When monoclinic Ba2YGaO5 in P21/c, monoclinic is calculated with r2SCAN meta-GGA, the net magnetic moment is 0.0 μB per atom.
When orthorhombic potassium ditelluride in Pbam, orthorhombic is calculated with r2SCAN+rVV10, the shear modulus is 12 GPa and the Young's modulus is 29 GPa.
When cubic sodium arsenide in Fm-3m, cubic (temperature: 600, bands: hse06, doping: 21) is calculated with Boltzmann transport at a constant relaxation time (r2SCAN's bands fitted to HSE06's, with spin-orbit coupling), the peak power factor with holes at 600 K for 10 fs is 48.4 μW/(cm K²), the peak power factor with holes at 600 K for 10 fs along the best axis is 48.4 μW/(cm K²) and the ratio of the best axis's peak power factor with holes at 600 K to the worst axis's at that doping is 1.0.
When monoclinic vanadium pentoxide in C2/m, monoclinic (spin-unpolarized) is calculated with r2SCAN+rVV10, the formation energy is -2.5 eV per atom. Experiment gives V2O5 (Pmmn) a formation enthalpy of -380.6 kcal/mol (298 K).
When the (101) face of tetragonal Rb8Ta6O19 in I4/m, tetragonal is calculated with r2SCAN meta-GGA, the surface energy is 0.3 J/m².
We ran r2SCAN+U on tetragonal TiTaVO6 in I41md, tetragonal and found that its shear modulus is 104 GPa and its Young's modulus is 270 GPa.
When orthorhombic HfSnSe3 in Pnma, orthorhombic (temperature: 600, bands: hse06, carriers: electrons, doping: 19) is calculated with strained cells' levels (r2SCAN, without spin-orbit coupling), the electrons' deformation potential is 1.2 eV.
We ran HSE06 hybrid DFT on orthorhombic Pb2Al2O5 in Pbcn, orthorhombic and found that its formation energy is -2.2 eV per atom.